First-principles data

At the DFT (r2SCAN) level, an antimony-on-tellurium substitution (next to 1 Cd and 3 Mg) in CdMgTe2 (space group P3m1, #156) (substituted fraction x = 1/18) (remark: doubtful: it includes the strain energy of another functional's geometry) shows a substitutional energy of 2.43 eV.

According to PET-OMAD-S (machine-learned potential), an arsenic-on-selenium substitution (site 4 of 4) in Hf3Ta2S6Se4 (space group P3m1, #156) (substituted fraction x = 1/12) (remark: doubtful: it includes the strain energy of another functional's geometry) has a substitutional energy of 1.87 eV.

At the TPSS level, a ruthenium-on-cobalt substitution in Fe7Co (space group Im-3m, #229) (substituted fraction x = 1/4) (remark: doubtful: it includes the strain energy of another functional's geometry) shows a substitutional energy of 0.64 eV.

At the RPBE level, a gallium-on-aluminum substitution in NbAl12 (space group Im-3, #204) (substituted fraction x = 1/24) (remark: doubtful: it includes the strain energy of another functional's geometry) shows a substitutional energy of 0.05 eV.

At the DFT-PBE level, Pb substituting for In in In2AlP2Sb (space group I-4m2) (1 in 10) (remark: doubtful) shows a substitutional energy of 1.07 eV.

At the DFT-PBE level, an indium-on-aluminum substitution (site 2 of 3) in WAl5 (space group P6322, #182) (substituted fraction x = 1/30) shows a substitutional energy of 1.30 eV.

According to PET-OMat-S (machine-learned potential), Ge substituting for P (next to 3 Ga and 1 In) in InGa2P2As (space group P3m1) (1 in 8) has a substitutional energy of 1.03 eV.

At the PBE+D3(BJ) level, an antimony-on-tin substitution in 2H-SnS2 (space group P-3m1, #164) ((0001)-oriented, in-plane biaxial strain of -1.6%, 1 of 18 sites doped) shows a substitutional energy of 1.11 eV.

At the DFT-PBEsol level, a tin-on-molybdenum substitution in TaMoN2 (space group P-3m1, #164) (substituted fraction x = 1/9) shows a substitutional energy of 3.87 eV.

According to DFT-PBE, an yttrium-on-barium substitution (site 2 of 2) in Ba3P4 (space group Cc, #9) (substituted fraction x = 1/12) has a substitutional energy of 0.48 eV.

According to DFT (r2SCAN), a nitrogen-on-carbon substitution (site 5 of 5) in SnSi4C5 (space group Cm, #8) (substituted fraction x = 1/15) (remark: doubtful: it includes the strain energy of another functional's geometry) has a substitutional energy of -0.23 eV.

At the WC level, a molybdenum-on-hafnium substitution in HfTa2C3 (space group I4/mmm, #139) (substituted fraction x = 1/5) (remark: doubtful: it includes the strain energy of another functional's geometry) shows a substitutional energy of 2.13 eV.

At the DFT-PBEsol level, a gold-on-bismuth substitution in MgBi (space group P-6m2, #187) ((0001)-oriented, in-plane biaxial strain of +1%, 1 of 18 sites doped) (remark: doubtful) shows a substitutional energy of -0.51 eV.

At the DFT-PBE level, a nitrogen-on-sulfur substitution in NbSnS2 (space group P63/mmc, #194) (substituted fraction x = 1/16) (remark: doubtful: it includes the strain energy of another functional's geometry) shows a substitutional energy of 1.37 eV.

At the rVV10 level, a sulfur-on-selenium substitution (site 1 of 2) in α-AuSe (substituted fraction x = 1/12) shows a substitutional energy of -0.15 eV.

At the SevenNet-l3i5 (machine-learned potential) level, a bismuth-on-titanium substitution in Zr2TiSiO8 (space group I-4m2, #119) (substituted fraction x = 1/4) shows a substitutional energy of 7.84 eV.